HSE06 on r2SCAN geometries predicts that an O atom (bonded to 2 In and 1 Ga at 1.88 to 2.15 Å) in amorphous In-Ga oxide (In:Ga = 2:1) (defect-free, quenched sample 6) (remark: such values missed their lab check; a learned potential made the glass) has a ¹⁷O quadrupolar coupling constant C_Q of 3.47 MHz.
r2SCAN+rVV10 gives nonpolar orthorhombic Pbcn Hf0.5Zr0.5O2 co-doped with 3.12% La on the cation sublattice and 1.56% H on the anion sublattice (stress-free, one quasi-random Zr16Hf15LaO63H cell) (remark: not checked against measurements) a minimum pseudocubic lattice parameter of 4.991 angstrom, an intermediate pseudocubic lattice parameter of 5.201 angstrom and a longest pseudocubic lattice parameter of 5.660 angstrom.
PBEsol on HSE06 geometries predicts that the Si–Si complex (Si(Hf)–Si(Hf)) in monoclinic HfO2 (space group P2_1/c) (charge -1, spin 1/2, about C1 symmetry, nucleus: Hf with 7 O at 2.04 to 2.23 Å, 3.46 Å from the atom with the most spin) (remark: this charge is never the stable one; the isotropic part lacks core polarization) has a ¹⁷⁷Hf Fermi contact hyperfine interaction of 11.9 MHz and a ¹⁷⁷Hf dipolar HFC A_dip (A∥ = A_iso + 2A_dip) of 0.89 MHz.
HSE06 on r2SCAN geometries gives P on C's site at the C core of the basal 90° Shockley partial in SiC (space group P63mc) (4H polytype, Burgers vector 1/3⟨1-100⟩, line along ⟨11-20⟩, glide plane (0001), core structure: glide set, with the double-period reconstruction, one defect per 12.3 Å of line) (remark: the same calculation in r2SCAN missed its lab check in Si) a defect–dislocation binding energy at E_F = E_V + 0.49 eV, positive for attraction of 1.79 eV and a defect–dislocation binding energy at E_F = E_V + 2.91 eV, positive for attraction of 2.28 eV.